| Compound | Symmetry | System | Method | Result |
|---|---|---|---|---|
| boron nitride | F-43m | B vacancy defect paired with a substitutional Si impurity at the B site, charge -1, spin 1/2, about Cs symmetry, nucleus: B with 4 N at 1.52 to 1.58 Å, 1.52 Å from the atom with the most spin, mean of 2 alike | hybrid DFT (HSE06) | e²qQ/h for ¹¹B 0.42 MHz; ηQ 0.64; integrated spin magnetization in the atom's Voronoi volume -0.007 electrons; atomic s spin population ρs (PAW sphere) -0.004 electrons; local p-channel spin population (PAW-sphere projection) -0.014 electrons |
| MgZn7Se8 | F-43m | Pd on Zn's site, an ordered alloy, on the 4b site with 4 Se neighbours at a mean 2.47 Å | DFT (r2SCAN) | Bader charge of the Pd atom in charge state 0 0.31 e; Bader charge of the Pd atom in charge state -1 0.15 e |